Computed values

| Formula | System | Functional | Remark | Result |
|---|---|---|---|---|
| amorphous Al2O3 surface bearing 7.2 OH groups per nm² | reaction O-H* + MoCp2H2 → O-MoH2(C5H5)* + CpH (MoCp2H2 = bis(cyclopentadienyl)dihydridomolybdenum) at a full inhibitor layer of acetic acid (bound by AcOH + OH* → C2H3O2* + H2O; 5.4 per nm²), surface cell area 1.11 nm², p = 10 Pa | transition-state theory on HSE06-D3(BJ)//r²SCAN+rVV10 | not checked against measurements; one patch of a glass that a learned potential made; the reference layer relaxed to a lower form; the slab has a lower form; with estimated vibrations | log10 of the rate constant of the reaction from the adsorbed state in s⁻¹ (250 °C) -29.8 |
| bare W(110) slab | reaction HfCp(NMe2)3 → Hf(NMe2)3* + C5H5* (HfCp(NMe2)3 = (cyclopentadienyl)tris(dimethylamido)hafnium), 1.13 nm² periodic slab model | RPBE//r²SCAN+rVV10 | not checked against measurements | reaction energy (from the separated reactants to the adsorbed products) 0.19 eV |
| SiF adlayer on Si-terminated C54-TiSi2(111) | periodic surface cell of 1.36 square nanometres | optB88-vdW//rev-vdW-DF2 | not checked against measurements; at best metastable in rev-vdW-DF2 | mean formation energy per adsorbate (5.9 per nm², against HF(g), SiH4(g) and H2(g)) -1.43 eV |
| amorphous InGaZnO_x (In/Ga/Zn molar ratio 2/1/2) | O atom (of a hydroxyl; neighbours Ga at 2.02 Å (which has 5 O), Ga at 2.02 Å (5 O), Zn at 2.29 Å (5 O); H at 0.971 Å; 0.97 Å from the defect) at interstitial H (charge -1; as a hydroxyl; nearest metals Ga at 2.5 Å, Ga at 2.6 Å, Zn at 2.7 Å, Zn at 2.7 Å and Zn at 3.0 Å) | r2SCAN meta-GGA | such values missed their lab check; a learned potential made the glass; it may ionize in a larger cell; metals trap two of the electrons, and in HSE06 such forms are almost never as stable as charge +1; includes a lasting rearrangement of the glass | quadrupole coupling C_Q of ¹⁷O -6.52 MHz; field-gradient asymmetry η 0.77 |